Lu2O7Pb4 (space group P21, No. 4) by r2SCAN -> calculated Kane energy of the transition across the least direct gap 1.26 eV
MgAl2SnS5 (space group P-3m1) by r2SCAN+rVV10 -> calculated Kane energy of the transition across the least direct gap 0.67 eV
CdNb2O8Tl4 (space group P-1, No. 2) by r2SCAN -> calculated Kane energy of the transition across the least direct gap 0.24 eV
BrCu4Ge2HI4 (space group P-3m1, No. 164) by r2SCAN -> calculated Kane energy of the transition across the least direct gap 4.41 eV
defect chalcopyrite Al2Te4Zn, gap: HSE06, wavelength: 193, thickness: 500 by r2SCAN -> calculated Kane energy of the transition across the least direct gap 3.81 eV
Cu6Ge2HI6Br (space group P3m1) by r2SCAN -> calculated Kane energy of the transition across the least direct gap 3.78 eV
MgNa2S4Sn (space group P2/m, No. 10) by r2SCAN+rVV10 -> calculated Kane energy of the transition across the least direct gap 0.54 eV
rhombohedral O3PbZr (space group R3c, No. 161), gap: G0W0, wavelength: 589, thickness: 500 by r2SCAN+rVV10 -> calculated Kane energy of the transition across the least direct gap 3.34 eV
K5TeSe2 (space group I4/m) by r2SCAN -> calculated Kane energy of the transition across the least direct gap 0.00 eV
GeAs2S (space group Pmn21) by r2SCAN+rVV10 -> calculated Kane energy of the transition across the least direct gap 0.33 eV
LiTiOF3 (space group Pc), gap: HSE06, wavelength: 546, thickness: 500 by r2SCAN -> calculated Kane energy of the transition across the least direct gap 1.04 eV
Hg2O4W (space group P21/c, No. 14) by r2SCAN -> calculated Kane energy of the transition across the least direct gap 0.37 eV
β-GaSe (space group P63/mmc, No. 194) by r2SCAN -> calculated Kane energy of the transition across the least direct gap 3.26 eV
O3SrTi (space group R-3c, No. 167), gap: G0W0, wavelength: 193, thickness: 500 by r2SCAN -> calculated Kane energy of the transition across the least direct gap 0.00 eV
BaTb2S4 (space group Pnma) by r2SCAN+rVV10 (remark: 4f levels left out) -> calculated Kane energy of the transition across the least direct gap 0.00 eV
Ba2CuTaO6 (space group Fm-3m) by r2SCAN+U -> calculated Kane energy of the transition across the least direct gap 0.00 eV, calculated height of the onset of absorption above the band gap 0.14 eV, birefringence at 589 nm 0.037, refractive index at 589 nm 1.38